Simulation summary

At the r2SCAN level, cubic Mg2Ir6B (space group Fm-3m, cubic) shows a magnetic moment of 0.00 Bohr magnetons per atom.

At the r2SCAN level, GeSi2N4 (space group I-42d) shows a magnetic moment of 0.00 Bohr magnetons per atom.

According to r2SCAN, rhombohedral CaAl2O4 (space group R-3m, rhombohedral) has a magnetic moment of 0.00 Bohr magnetons per atom.

According to PBEsol, rhombohedral Y3Ge2 (space group R-3, rhombohedral) has a magnetic moment of 0.00 Bohr magnetons per atom.